Computed values

According to r2SCAN+rVV10, a surface Si atom (bonded to 4 Ni and Si, and to Si of the adsorbate; 0.1 Å above the adsorbate-free surface's top heavy atom) beside intact adsorbed SiH2Cl2 on pristine NiSi(010) in the Pnma setting with b as the smallest lattice parameter (0.89 nm⁻² coverage) (remark: the thin slab distorts; the surface is metastable, as it has a lower form; at best metastable, as a reacted form is lower) has a shortest Si-Ni bond distance of 2.28 angstrom, a distance from Si to its farthest bonded Ni neighbor of 2.45 angstrom, an internuclear distance of the silicon-silicon bond of 2.49 angstrom and a silicon–silicon bond length to the adsorbed species of 2.38 angstrom.